With r2SCAN on r2SCAN+rVV10 geometries, we obtain for an O atom (in C2H6GaO3; bonded to 2 O) of the adsorbed product of the step O-GaMe2* + O3 → O-GaMe(CH2-OOOH)* (earlier: GaMe3 binds at O-H and loses Me as CH4) on α-cristobalite SiO$_{2}$(101) slab with single (Q3) silanols at a coverage of 4.9 nm⁻² (adsorbed at an areal density of 0.61/nm²) (remark: the product may have lower forms) a ground-state Bader charge of O of -0.07 e.
With r2SCAN + T-matrix and Boltzmann transport, we obtain for a substitutional molybdenum impurity in diamond cubic Si (Fd$\bar{3}$m) (neutral defect with 2 unpaired electrons) (remark: this method missed its lab check; leaves out scattering by the defect's spin or reorientation) a critical defect concentration for a 10% drop in κ$_{L}$ at 300 K of 3.3e+18 cm^-3 and a critical defect concentration for a 50% drop in κ$_{L}$ at 300 K of 6.9e+19 cm^-3.
Calculations on an O atom (bonded to 1 In, 2 Ga and 1 Zn; 3.22 Å from the defect) at an O vacancy (charge 0; the missing O was bonded to 1 In, 1 Ga and 2 Zn; nearest metals Zn at 1.5 Å, Ga at 1.7 Å, In at 1.9 Å, Zn at 2.6 Å and Zn at 3.6 Å) in amorphous In-Ga-Zn-O (In:Ga:Zn = 2:1:2) with LAK on r2SCAN geometries (remark: such values missed their lab check; a learned potential made the glass) yield a ¹⁷O NMR quadrupolar coupling parameter C_Q of -2.97 MHz.
With ωB97M-V//PBE0-D3(BJ), we obtain for gaseous MoBr4 a ΔE(BS singlet − triplet) of 30.6 kJ mol⁻¹.
With PBEsol, we obtain for Cu (Fm-3m) (in tension along [210], other stresses relaxed) (remark: not checked against measurements) a critical engineering strain ε$_{c}$ at peak tensile stress of 7.5 %.
Calculations on the reaction CoCp2 → C10H9Co* + H* (by C-H scission; CoCp2 = bis(cyclopentadienyl)cobalt) at a full inhibitor layer of acetylacetone (enol) (bound by Hacac → C5H7O2* + ½ H2; 2.7 per nm²), less one molecule per cell, on clean Co(0001) surface (1.47 nm² supercell, gas pressure 10 Pa) with transition-state theory on optB88-vdW//r2SCAN+rVV10 (remark: not checked against measurements; assumes that the H is carried off; its electronic state is in doubt; with estimated vibrations) yield a log10 of the net turnover frequency in s⁻¹ at 150 °C, neglecting competing reactions of 4.3, a log10 of the net turnover frequency in s⁻¹ at 250 °C, neglecting competing reactions of 4.2 and a log10 of the net turnover frequency in s⁻¹ at 350 °C, neglecting competing reactions of 4.0.
With RPBE//rev-vdW-DF2, we obtain for Mo(NH$_{3}$)F$_{3}$_ads → MoF$_{3}$_ads + NH$_{3}$_ads on Mo$_{2}$N(001) (β phase, Mo/N surface termination) (remark: this method puts whole depositions too far uphill; the program warned about an electronic state) a ΔE$_{r}$ (each adsorbed species calculated separately) of -0.05 eV.
Calculations on a freestanding 1.02-nm-diameter nanowire oriented along the [001] direction of MoSi$_{2}$ (I4/mmm) (wire stoichiometry Mo$_{16}$Si$_{32}$, 48 atoms in the 1D unit cell) with r²SCAN yield a broken-bond fraction of the ideal bulk-truncated structure (bulk bonds ≤ 3.13 Å) of 20 % and a fraction of undercoordinated atoms in the ideal bulk-cut structure of 75 %.